monoclinic CsMgMnBr5 (C2/c) was studied in r2SCAN+U+rVV10, where its mean electron effective mass equals 0.60 m_e.

Within r2SCAN+rVV10, trigonal ordered CsCeTe0.5S1.5 (P3m1) is found to have a mean electron effective mass of 1.90 m_e.

monoclinic C6H16Br4Cu2N2 (P21/c) was studied in r2SCAN+rVV10, where its mean electron effective mass equals 0.76 m_e.

monoclinic C14H15N3O (P21) was studied in r2SCAN+rVV10, where its mean electron effective mass equals 1.60 m_e.

LiNpI6 (P-31m) was studied in r2SCAN+rVV10, where its mean electron effective mass equals 1.90 m_e.

TaNbSe4 (P-6m2) was studied in r2SCAN+rVV10, where its mean electron effective mass equals 2.30 m_e.

rhombohedral C6H12PON3 (R3m) was studied in r2SCAN+rVV10, where its mean electron effective mass equals 1.10 m_e.

Within r2SCAN, orthorhombic calcium metaborate (Pbcn) is found to have a mean electron effective mass of 0.53 m_e.

AlSe2 (C2/m) was studied in r2SCAN+rVV10, where its mean electron effective mass equals 0.33 m_e.

orthorhombic Rb5SbO4Br2 (Amm2) was studied in r2SCAN+rVV10, where its mean electron effective mass equals 0.53 m_e.

rhombohedral ordered PbTe0.5S0.5 (R-3m) was studied in r2SCAN+rVV10, where its mean electron effective mass equals 0.18 m_e.

Within r2SCAN+rVV10, hexagonal Sr3AsP2 (P-62m) is found to have a mean electron effective mass of 0.33 m_e.

Ba2CaSb2 (Ibam) was studied in r2SCAN+rVV10, where its mean electron effective mass equals 0.37 m_e.

rhombohedral Sr2YbPaO6 (R-3m) was studied in r2SCAN, where its mean electron effective mass equals 25.00 m_e.

cubic Mg3VO4 (Pm-3m) was studied in r2SCAN+U, where its mean electron effective mass equals 0.38 m_e.

orthorhombic C8H6N2O4 (C2221) was studied in r2SCAN+rVV10, where its mean electron effective mass equals 9.50 m_e.